gaseous SiH3(nBu) (name: butylsilane) was studied in binary-encounter-Bethe (BEB) theory on G0W0 levels//ωB97X-D3(BJ) (remark: not checked against measurements), where its Maxwellian electron-impact ionization rate coefficient at Te = 2 eV equals 2.6e-16 m³/s, its Maxwellian electron-impact ionization rate coefficient at Te = 3 eV equals 2.6e-15 m³/s, its Maxwellian electron-impact ionization rate coefficient at Te = 5 eV equals 2e-14 m³/s and its Maxwellian electron-impact ionization rate coefficient at Te = 10 eV equals 1.1e-13 m³/s.
Within DFT-r2SCAN, a Zn atom (bonded to 4 O; to 5 O without the defect; 2.57 Å from the defect) at an O vacancy (charge 0; the missing O was bonded to 2 In and 2 Zn; nearest metals In at 1.8 Å, In at 1.9 Å, Zn at 2.0 Å, Zn at 2.6 Å and Ga at 3.7 Å) in amorphous mixed oxide of indium, gallium and zinc in the atomic proportions 5:1:6 (remark: not checked against measurements; a learned potential made the glass; with the core hole its sign may differ) is found to have a ΔEB(Zn 1s, initial state) with respect to the pristine-film Zn average of 0.30 eV and an initial-state Zn 1s core-level shift (CLS) from the same atom's binding energy in the pristine structure of 0.27 eV.
acetic acid adsorbed on GaN(0001), with H on three in four of the top Ga atoms (coverage 0.95 per nm², intact) was studied in HSE06-D3//r²SCAN+rVV10 (remark: not checked against measurements; the slab has an unscreened polarization field; at best metastable, as a reacted form is lower in r2SCAN+rVV10), where its adsorption energy, defined as E(adsorbate/surface) − E(surface) − E(free adsorbate) equals -1.64 eV.
Within DFT-r2SCAN, a pair made of a substitutional titanium impurity at the molybdenum site and a substitutional oxygen impurity at the sulfur site in 2H-MoS2 (2H polytype, at the measured lattice, charge -2, atom: O with 1 Ti at 2.02 Å and 2 Mo at 2.06 Å, part of the defect) is found to have a QTAIM atomic charge of O in the ground state of -1.09 e.
gaseous SeCl(OtBu) (name: (tert-butoxo)chloroselenium) was studied in binary-encounter-Bethe (BEB) theory on Hartree-Fock orbitals with an ωB97M-V threshold (remark: not checked against measurements), where its electron-impact total ionization cross section (TICS) at 10 eV equals 0.299 Å², its electron-impact total ionization cross section (TICS) at 12 eV equals 0.741 Å², its electron-impact total ionization cross section (TICS) at 15 eV equals 2.19 Å², its electron-impact total ionization cross section (TICS) at 20 eV equals 6.15 Å², its electron-impact total ionization cross section (TICS) at 30 eV equals 12.1 Å² and its electron-impact total ionization cross section (TICS) at 50 eV equals 17.2 Å².
An ordered monolayer of C6H6O (R-OH → RO* + ½ H2, R = phenyl) on (110) face of bare molybdenum (4.77 molecules per nm², 2 per cell) was studied in rev-vdW-DF2 (remark: not checked against measurements), where its energy of reaction per attached molecule starting from the unfunctionalised substrate and the gas (negative if downhill) equals -1.98 eV, its monolayer formation energy per unit area from the uncoated surface and the gas (negative if favourable) equals -9.5 eV/nm² and its substrate work function before coating equals 4.84 eV.
W substituting for one Si atom at a depth of 2.6 Å in Si/Ti-terminated Ti5Si3(0001) was studied in r²SCAN+rVV10 on rescaled rev-vdW-DF2 geometries (remark: the same calculation in rev-vdW-DF2 missed its lab check on pure metals; the slab may have a lower magnetic state; reference state: run without spin, though it may be magnetic), where its energy change on moving the impurity to this site from an equivalent site 5.1 Å below the surface equals -0.36 eV.
Within optB86b-vdW on r²SCAN geometries, Ga migration by the vacancy mechanism in TiAlN2 (space group I41/amd) (an ordered alloy, on N's site, paired with a vacancy of N) (remark: not checked against measurements) is found to have a solute–vacancy binding energy (positive = attractive) of 0.89 eV.
Within DFT-HSE06, a Si vacancy near the interface of nitrided SiO2 on the polar faces of 4H-SiC (1.3 Å into the 4H-SiC from interface 2, the C face, (000-1), of 4H-SiC against nitrided SiO2, at a site bonded to 2 C + 2 N) (remark: one site in one model; a metastable level; the defect moves or rebonds away from this site; includes a wider rearrangement of the stack; not converged with the cell's size; this method missed its lab check) is found to have a Fermi level above the 4H-SiC VBM at which charge states +2 and +1 have equal formation energy of 1.65 eV, a +2/+1 transition level below the CBM of 4H-SiC of 1.48 eV, a defect level (+2/+1) above EV of a-SiO2 of 3.94 eV, a trap level (+2/+1) below EC of a-SiO2 of 3.54 eV, a Fermi level above the 4H-SiC VBM at which charge states +1 and 0 have equal formation energy of 1.53 eV and a +1/0 transition level below the CBM of 4H-SiC of 1.61 eV.
Within r²SCAN-D4//ωB97X-D3(BJ), gaseous RuH2Cl2 (remark: the singlet is spin-contaminated, so the true gap may be twice this) is found to have an E(singlet) − E(triplet) of 34.7 kJ/mol.
the F-43m phase of ZnSe with Cu-for-Zn substitution at 6.25% of the Zn positions (doping level 1.4×10²¹ cm⁻³) (periodic array of neutral dopants, at the undoped r2SCAN lattice, no spin-orbit coupling) was studied in HSE06 on r²SCAN geometries (remark: not checked against measurements; unreliable, as the coarse k-mesh may polarize the carriers falsely), where its magnetic moment per dopant atom equals 1 Bohr magnetons, its local spin moment m_Cu equals 0.22 Bohr magnetons and its magnetic moment on the nearest neighbors of Cu equals 0.32 Bohr magnetons.
Ge on Si's site next to Ti on Si's site in beta-Si3N4 (space group P63/m) (charge 0) was studied in DFT-r2SCAN, where its q_Bader(N) for one atom 4.4 Å from the defect center equals -2.33 e.
(010)-oriented NiSi (Pnma axes, b shortest) with 14.2 nitrogen atoms per square nanometer adsorbed on its previously bare surface (1.13 nm² cell) was studied in r²SCAN+rVV10 (remark: a rebuilt layer, which a real surface needn't reach; the starting surface has a lower form), where its mean net Bader charge of added N with 1 Ni and 2 Si neighbors equals -2.12 e, its N–Ni bond length averaged over added N with 1 Ni and 2 Si neighbours equals 1.985 angstrom and its average N–Si bond distance of added N atoms bonded to 1 Ni and 2 Si equals 1.688 angstrom.
Within LC-ωPBE-D3(BJ)/SMD//B3LYP-D4, the reaction of HF with InCl2(H2O)–OIn(OH)2(H2O) (model compound for In2O3) that cleaves the In–O linkage in aqueous solution (3 further explicit waters, etchant at 1 mol/L, a path on which the metal first binds the new group) (remark: this method missed its lab check; includes the metal's uptake of water; the metal may hold too few waters; forms with a further bridge, which can be much lower, were left out) is found to have a Gibbs free energy of association of the separated reactants into the reactant complex at 25 °C of -48.6 kJ/mol, a ΔG‡(TS1) vs. separated reactants (In–F formation, 25 °C) of -22.7 kJ/mol, a ΔG(INT) relative to isolated reactants (bond unbroken, new metal-bound group other than H₂O, T = 25 °C) of -64.8 kJ/mol, a Gibbs energy at 25 °C of the second transition state, where the indium–oxygen bond breaks, referenced to infinitely separated reactants of -31.6 kJ/mol and a G_rel of the product complex (25 °C, reference: infinitely separated reactants) of -45.2 kJ/mol.
An F atom (in F5W; bonded to W, and to 2 La of the surface) of the adsorbed product of the step O-H* + WF6 → O-WF5* + HF on La2O3(0001) (hexagonal, hydroxylated, 10.0 OH/nm²) (coverage 0.83 per nm²) was studied in HSE06 ΔSCF on r²SCAN+rVV10 geometries (remark: not checked against measurements; one of several forms of this termination; the surface is metastable, as it has a lower form; the product may have lower forms; a little less sure, as it converged slowly), where its EB(F 1s) − EB(F 1s, F bonded to W in WF6 gas) equals -5.60 eV.
The copper interstitial in corundum (Al2O3) (net spin 1 μB at charge 0 and 0 μB at charge -1, in a metastable form at charge 0) was studied in DFT-r2SCAN (remark: one charge is never the lowest (negative U)), where its configuration-coordinate difference ΔQ between the q = 0 and q = -1 equilibrium geometries equals 4.18 amu^½ Å and its max. atomic displacement, 0/-1 equals 0.66 angstrom.